DFT results

1. cubic diamond (carbon), substitutional Au impurity, charge -2, spin 1/2, about Cs symmetry, nucleus: C with 4 C at 1.52 to 1.55 Å, 2.32 Å from the atom with the most spin: HSE06 hybrid DFT ¹³C Fermi contact term a 28.9 MHz, dipolar ¹³C hyperfine coupling constant T (A∥ = a_iso + 2T) 2.65 MHz, net spin within the atom's Voronoi cell 0.023 electrons, integrated s spin density inside the atomic PAW sphere 0.004 electrons, p-orbital spin population in the atom's PAW sphere 0.013 electrons
2. 4H-silicon carbide, Mg on the Si site complexed with O on the C site, 4H polytype, charge +1, spin 1/2, on the hexagonal site of C and the quasi-cubic site of Si, about C1 symmetry, nucleus: C with 3 Si at 1.85 to 1.86 Å and 1 Mg at 2.16 Å, with the most spin: DD-PBE0 on HSE06 geometries ¹³C Fermi contact term a 34.0 MHz, dipolar ¹³C hyperfine coupling constant T (A∥ = a_iso + 2T) 43.8 MHz, net spin within the atom's Voronoi cell 0.461 electrons